Computed values

PET-OMat-S (machine-learned potential) gives Ti5In4 (space group I4/mmm) (+4.5% shear strain between [100] and [001]) a strain energy Es of 4.827 meV per atom and a tangential stress of 2.502 GPa.
TM predicts that Hf2Sn2S5Se3 (space group P3m1, #156) has a direction-averaged hole mass mh (harmonic mean) of 0.330 m₀.
DD-r2SCANH predicts that Al8P5Bi3 (space group Amm2, #38) has a theoretical Eg (direct) of 1.096 eV.
optPBE-vdW predicts that TiNi5As (space group P4/mmm, #123) has a theoretical energy gap of 0.00 eV.
HISS predicts that TiCu5 (space group F-43m, #216) (uniaxial strain ε = +0.5% along [110]) has a theoretical energy gap of 0.00 eV.
HSE06@PBE predicts that alpha-cristobalite SiO2 (space group P41212) has a theoretical energy gap of 7.41 eV. In experiments on SiO2 (phase not stated), the band gap is 9.0 eV (indirect).
r2SCAN+rVV10 predicts that Ge2STe (space group Amm2, #38) has a volumetric mass density of 5.276 g cm⁻³, a mean nearest-neighbor separation of 2.520 angstrom, an a-axis lattice constant of 4.089 angstrom, a b-axis length of 4.056 angstrom, a c of 11.57 angstrom and an average distance from the Ge site to its first coordination shell of 2.760 angstrom.
LDA predicts that MnN2Se2 (space group C2/m) (spins parallel) has an average DOS within approximately ±0.4 eV of the Fermi level of 0.286 states/eV per atom, a spin polarization near EF of -36.81 % and a maximum atom-resolved spin moment of 2.626 μ_B.
SevenNet-0 (machine-learned potential) predicts that NbMo3CN3 (space group P3m1) has a polycrystalline shear modulus in the Voigt-Reuss-Hill approximation of 103.7 GPa, a Young's modulus (Voigt–Reuss–Hill average) of 280.7 GPa, a single-crystal elastic constant C11 of 428.3 GPa, a single-crystal elastic constant C12 of 258.3 GPa, a single-crystal elastic constant C13 of 217.9 GPa and a single-crystal elastic constant C33 of 655.2 GPa.
OFR2 gives V9Se8 (space group P1, #1) a theoretical energy gap of 0.00 eV.
GFN1-xTB (tight binding) gives B7NP6 (space group I-4m2, #119) (remark: without LO-TO splitting) a maximum zone-center phonon frequency (no LO-TO splitting) of 862 cm⁻¹.
HSE gives RbZnAuTe2 (space group Cmme) (-1.2% biaxial strain in the (010) plane) a theoretical energy gap of 2.22 eV.